First-principles data

amorphous SiO2 with 4.1 OH/nm², reaction O-H* + SiMe3Cl → O-SiMe3* + HCl (first ligand exchange), surface supercell of 1.45 nm²
functional: transition-state theory on ωB97M-V//r2SCAN+rVV10 with a CCSD(T) cluster correction
remark: r2SCAN+rVV10 missed its lab check on barriers; one patch of a glass that a learned potential made; the reference surface relaxed to a lower form
log10 of the rate constant of crossing the barrier in s⁻¹ (from the adsorbed state, 300 °C): -0.8
log10 of the rate constant of crossing the barrier in s⁻¹ (from the adsorbed state, 400 °C): 1.0

InGaZnO4 in the amorphous phase, In atom (bonded to 4 O; 3.33 Å from the defect) at an O vacancy holding one H (charge +1; as H on metal; the missing O was bonded to 2 Ga and 1 Zn; nearest metals Ga at 1.8 Å, Zn at 2.0 Å, Ga at 2.8 Å, Zn at 3.2 Å and In at 3.3 Å)
functional: DFT (r2SCAN)
remark: such values missed their lab check, which had only other elements; a learned potential made the glass
quadrupole coupling C_Q of ¹¹⁵In: 204 MHz
field-gradient asymmetry η: 0.21

pair of neutral S and Pt atoms in vacuum, interaction energy as a fraction of the bare internuclear repulsion, lowest state identified
functional: scalar-relativistic r2SCAN
remark: not checked against measurements
screening function (0.3 Å apart): 0.122
screening function (0.35 Å apart): 0.0956
screening function (0.4 Å apart): 0.0758
screening function (0.45 Å apart): 0.0603
screening function (0.5 Å apart): 0.0483
screening function (0.6 Å apart): 0.0321

adsorbate-free Mo(110) surface, ordered monolayer of the carboxylic acid C11H5F17O2 (R-COOH → RCOO* + ½ H2, R = 1H,1H,2H,2H-perfluorodecyl), 2.38 molecules per square nanometre, with 1 in the computational cell
functional: optB88-vdW on rev-vdW-DF2 geometries
remark: not checked against measurements; noisy by about 0.05 eV
work function of the uncoated surface: 4.85 eV

transition state in the aqueous cleavage of the In-O bond of In(OH)2(H2O)-OSn(OH)3 (a cluster model of an oxide of In, Ga, Zn or Sn, such as IGZO or ITO) by acid hydrolysis with H3O⁺, 3 further explicit waters, etchant at 1 mol/L, hydrolysis; at this point: In-O breaks
functional: B3LYP-D4/C-PCM
In-O distance (bond to the leaving group): 2.963 Å
magnitude of the imaginary frequency: 107 cm-1

the aqueous reaction H2O + Ge(OH)3(NH2) → NH3 + Ge(OH)4, undissociated molecules at 1 mol/L in pure water, no explicit solvent
functional: r2SCAN-D4/SMD//B3LYP-D4
remark: checked against only a few measurements
Gibbs energy of reaction at 25 °C: -26.4 kJ/mol

gas-phase reaction Fe(dmap)2 → Fe(dmap) + dmap, dmap: 1-dimethylamino-2-propoxo
functional: a collision-limit estimate on ωB97M-V//PBE0-D3(BJ)
remark: not checked against measurements; the functionals disagree widely; a ground state's spin is unsure
log10 of an upper bound on the high-pressure rate constant in s⁻¹ (200 °C): -31.1
log10 of an upper bound on the high-pressure rate constant in s⁻¹ (300 °C): -22.0
log10 of an upper bound on the high-pressure rate constant in s⁻¹ (400 °C): -15.5

initially bare (10-10)-oriented AlN after a surface uptake of 6.5 × 10¹⁴ HBr/cm², cell area 0.93 nm²
functional: r2SCAN+rVV10
remark: from a provisional projection
mean Br-Al ICOHP (added Br bonded to 1 Al): -6.69 eV
mean Br-Al bond order ICOBI (added Br bonded to 1 Al): 0.88

wurtzite GaN [P63mc], interstitial H next to interstitial N, charge 0, C1 symmetry, local vibrational mode: the 2nd highest of 8, a bend or wag of H across its bond to N
functional: DFT (r2SCAN)
share of the mode's kinetic energy (on the defect's H): 0.91
share of the mode's kinetic energy (on the defect's N): 0.06
share of the mode's kinetic energy (on an N 1.02 Å from the defect's H): 0.04
angle of the motion from the c axis (for the defect's H): 40 degrees

gaseous TaCl4⁻, anion of: tantalum tetrachloride
functional: ωB97M-V//ωB97X-D3(BJ)
remark: a ground state's spin is unsure
ground-state spin multiplicity: 3

amorphous Al2O3 with 7.2 OH per nm², reaction C4H10O3P* + H2 → BuPO3H2 + H* at a full inhibitor layer of butylphosphonic acid (bound by BuPO3H2 + OH* → PC4H10O3* + H2O; 5.4 per nm²), 1.11 nm² cell
functional: ωB97M-V//r2SCAN+rVV10
remark: r2SCAN+rVV10 missed its lab check on layers' densities and losses; a higher saddle may lie on the way; one patch of a glass that a learned potential made; the reference surface relaxed to a lower form; the slab has a lower form
activation barrier (from the adsorbed state): 2.04 eV
transition-state energy (relative to the separated reactants): 1.96 eV

a free-standing (111) film of 10 cation layers cut from monoclinic (P21/c) HfO2, bare
functional: r2SCAN+rVV10
remark: not checked against measurements; the k-mesh can miss a band edge
ionisation energy (mean of both faces): 7.18 eV
electron affinity (mean of both faces): 2.79 eV
calculated band gap (counting any surface states): 4.4 eV